## free-standing monolayer 1T-SnS2 with two S vacancies, one in each face and as close as they can be, in a periodic sheet of 46 atoms
r2SCAN+rVV10 results
E_HOMO − E_vac: -6.17 eV
vacuum-referenced LUMO energy: -5.03 eV

## K single atom on pristine 1H-phase MoS2 monolayer, free-standing, where it lands, in a periodic sheet of 81 atoms
r2SCAN+rVV10 results
remark: the spin state depends on the k-mesh
E_HOMO vs. vacuum level on the side with the atom: -3.37 eV
E_LUMO vs. vacuum level on the side with the atom: -3.30 eV

## one Rh atom on free-standing monolayer h-BN with a four-atom hole (one N and its three neighbours), where it lands, in a periodic sheet of 68 atoms
r2SCAN+rVV10 results
E_HOMO vs. vacuum level on the side with the atom: -5.98 eV
E_LUMO vs. vacuum level on the side with the atom: -5.06 eV

## lone bismuth atom on a free-standing one-layer 1H-MoS2 membrane with a top-side S vacancy dimer, where it lands from above, in a periodic sheet of 79 atoms
r2SCAN+rVV10 results
E_HOMO vs. vacuum level on the side with the atom: -5.79 eV
E_LUMO vs. vacuum level on the side with the atom: -5.40 eV

## Pt single atom on pristine 1H-phase MoSe2 monolayer, free-standing, where it lands, in a periodic sheet of 81 atoms
r2SCAN+rVV10 results
E_HOMO vs. vacuum level on the side with the atom: -5.45 eV
E_LUMO vs. vacuum level on the side with the atom: -3.92 eV

## single Sb atom on freestanding pristine monolayer HfSe2 in the 1T phase, where it lands, in a periodic sheet of 48 atoms
r2SCAN+rVV10 results
E_HOMO vs. vacuum level on the side with the atom: -5.20 eV
E_LUMO vs. vacuum level on the side with the atom: -4.75 eV

## free-standing monolayer 1H-WSe2 with two neighbouring Se vacancies in the upper face, in a periodic sheet of 79 atoms
HSE06+rVV10 on r2SCAN+rVV10 geometries results
highest filled level relative to the vacuum (upper face): -5.62 eV
lowest empty level relative to the vacuum (upper face): -4.10 eV

## one Hf atom on free-standing monolayer 1H-MoS2 with a 21.8° tilt boundary of pentagons and heptagons, with Mo-Mo bonds, where it lands, in a periodic sheet of 120 atoms
HSE06+rVV10 on r2SCAN+rVV10 geometries results
remark: the cell has a second, opposite boundary
E_HOMO vs. vacuum level on the side with the atom: -5.60 eV
E_LUMO vs. vacuum level on the side with the atom: -4.85 eV

## one Rh atom on a free-standing trigonal-prismatic (1H) MoS2 monolayer with two adjacent S top-bottom pairs missing, where it lands, in a periodic sheet of 77 atoms
r2SCAN+rVV10 results
E_HOMO vs. vacuum level on the side with the atom: -5.65 eV
E_LUMO vs. vacuum level on the side with the atom: -5.11 eV

## isolated Pt atom on suspended defect-free single-layer 2H-MoS2, strained 2% biaxially in tension, where it lands, in a periodic sheet of 81 atoms
r2SCAN+rVV10 results
E_HOMO vs. vacuum level on the side with the atom: -5.76 eV
E_LUMO vs. vacuum level on the side with the atom: -4.57 eV

## one Ti atom on free-standing pristine monolayer 1H-MoSe2, where it lands, in a periodic sheet of 81 atoms
HSE06+rVV10 on r2SCAN+rVV10 geometries results
E_HOMO vs. vacuum level on the side with the atom: -4.04 eV
E_LUMO vs. vacuum level on the side with the atom: -3.47 eV

## Fe on free-standing 1L h-BN with an H-passivated single-ring hexavacancy, one H on each of its 6 edge atoms, where it lands, in a periodic sheet of 72 atoms
r2SCAN+rVV10 results
E_HOMO vs. vacuum level on the side with the atom: -3.94 eV
E_LUMO vs. vacuum level on the side with the atom: -2.26 eV

## individual Ni atom on a free-standing 1H-MoSe2 membrane with a defect cut from its upper face by removing one Mo and three Se atoms bonded to it, where it lands from above, in a periodic sheet of 77 atoms
r2SCAN+rVV10 results
E_HOMO vs. vacuum level on the side with the atom: -5.29 eV
E_LUMO vs. vacuum level on the side with the atom: -4.86 eV

## single Li adatom on a free-standing pristine GaS monolayer, where it lands, in a periodic sheet of 64 atoms
r2SCAN+rVV10 results
remark: the spin state depends on the k-mesh
E_HOMO vs. vacuum level on the side with the atom: -3.26 eV
E_LUMO vs. vacuum level on the side with the atom: -3.14 eV

## lone silver atom on a free-standing one-layer 1H-WS2 membrane with a top-side S vacancy dimer, where it lands from above, in a periodic sheet of 79 atoms
r2SCAN+rVV10 results
E_HOMO vs. vacuum level on the side with the atom: -4.80 eV
E_LUMO vs. vacuum level on the side with the atom: -4.45 eV

## single Pt atom on freestanding monolayer h-BN with a tetravacancy (one B and its three nearest neighbours missing), where it lands, in a periodic sheet of 68 atoms
HSE06+rVV10 on r2SCAN+rVV10 geometries results
E_HOMO vs. vacuum level on the side with the atom: -5.67 eV
E_LUMO vs. vacuum level on the side with the atom: -1.94 eV

## one Sr atom on free-standing monolayer h-BN with a divacancy, where it lands, in a periodic sheet of 70 atoms
r2SCAN+rVV10 results
E_HOMO vs. vacuum level on the side with the atom: -4.14 eV
E_LUMO vs. vacuum level on the side with the atom: -1.59 eV

## one Y atom on free-standing monolayer 1H-MoS2 with three empty S columns about one ring, where it lands, in a periodic sheet of 75 atoms
HSE06+rVV10 on r2SCAN+rVV10 geometries results
E_HOMO vs. vacuum level on the side with the atom: -5.59 eV
E_LUMO vs. vacuum level on the side with the atom: -4.63 eV

## Re on free-standing 1L h-BN with a single-ring hexavacancy, where it lands, in a periodic sheet of 66 atoms
HSE06+rVV10 on r2SCAN+rVV10 geometries results
E_HOMO vs. vacuum level on the side with the atom: -5.62 eV
E_LUMO vs. vacuum level on the side with the atom: -3.23 eV

## single V atom on freestanding 1H-WSe2 monolayer with one Se vacancy in the top Se layer, where it lands from above, in a periodic sheet of 80 atoms
r2SCAN+rVV10 results
E_HOMO vs. vacuum level on the side with the atom: -4.94 eV
E_LUMO vs. vacuum level on the side with the atom: -3.78 eV

## Sn single atom on pristine 1H-phase MoS2 monolayer, free-standing, where it lands, in a periodic sheet of 81 atoms
r2SCAN+rVV10 results
E_HOMO vs. vacuum level on the side with the atom: -4.80 eV
E_LUMO vs. vacuum level on the side with the atom: -4.25 eV

## one Re atom on free-standing pristine monolayer 1H-WSe2, where it lands, in a periodic sheet of 81 atoms
HSE06+rVV10 on r2SCAN+rVV10 geometries results
E_HOMO vs. vacuum level on the side with the atom: -4.84 eV
E_LUMO vs. vacuum level on the side with the atom: -3.73 eV

## one Mn atom on free-standing monolayer 1H-WS2 with two neighbouring S vacancies in the upper face, where it lands from above, in a periodic sheet of 79 atoms
r2SCAN+rVV10 results
E_HOMO vs. vacuum level on the side with the atom: -5.48 eV
E_LUMO vs. vacuum level on the side with the atom: -4.33 eV

## single Ti atom on freestanding pristine monolayer PtSe2 in the 1T phase, where it lands, in a periodic sheet of 48 atoms
r2SCAN+rVV10 results
E_HOMO vs. vacuum level on the side with the atom: -5.13 eV
E_LUMO vs. vacuum level on the side with the atom: -4.57 eV

## one Nb atom on free-standing monolayer 1H-WSe2 with one Se vacancy in the upper face, where it lands from above, in a periodic sheet of 80 atoms
HSE06+rVV10 on r2SCAN+rVV10 geometries results
E_HOMO vs. vacuum level on the side with the atom: -4.71 eV
E_LUMO vs. vacuum level on the side with the atom: -3.40 eV

## single Zn atom on freestanding 1H-WS2 monolayer with one S vacancy in the top S layer, where it lands from above, in a periodic sheet of 80 atoms
HSE06+rVV10 on r2SCAN+rVV10 geometries results
E_HOMO vs. vacuum level on the side with the atom: -5.53 eV
E_LUMO vs. vacuum level on the side with the atom: -4.30 eV

## one Mo atom on free-standing monolayer GaSe with one Se vacancy in the upper face, where it lands from above, in a periodic sheet of 63 atoms
HSE06+rVV10 on r2SCAN+rVV10 geometries results
E_HOMO vs. vacuum level on the side with the atom: -5.72 eV
E_LUMO vs. vacuum level on the side with the atom: -4.39 eV

## lone copper adatom on suspended monolayer 1H-WSe2 with one oxygen dopant replacing an Se atom of the upper face, where it lands from above, in a periodic sheet of 81 atoms
r2SCAN+rVV10 results
E_HOMO vs. vacuum level on the side with the atom: -4.20 eV
E_LUMO vs. vacuum level on the side with the atom: -3.76 eV

## single Al atom on unsupported monolayer hexagonal BN with one B vacancy at 6% equibiaxial tensile strain, where it lands, in a periodic sheet of 71 atoms
r2SCAN+rVV10 results
E_HOMO vs. vacuum level on the side with the atom: -6.18 eV
E_LUMO vs. vacuum level on the side with the atom: -1.32 eV

## single Ti atom on free-standing ML h-BN with an B-rich 5-7 tilt grain boundary (B-B bonds, misorientation 21.8°), where it lands from above, in a periodic sheet of 96 atoms
HSE06+rVV10 on r2SCAN+rVV10 geometries results
remark: the cell has a second, opposite boundary
E_HOMO vs. vacuum level on the side with the atom: -3.68 eV
E_LUMO vs. vacuum level on the side with the atom: -2.30 eV

## Mo single atom on pristine 1H-phase MoTe2 monolayer, free-standing, where it lands, in a periodic sheet of 63 atoms
r2SCAN+rVV10 results
E_HOMO vs. vacuum level on the side with the atom: -4.21 eV
E_LUMO vs. vacuum level on the side with the atom: -3.86 eV

## one Zr atom on free-standing pristine monolayer 1H-MoS2, where it lands, in a periodic sheet of 81 atoms
r2SCAN+rVV10 results
E_HOMO vs. vacuum level on the side with the atom: -4.49 eV
E_LUMO vs. vacuum level on the side with the atom: -3.84 eV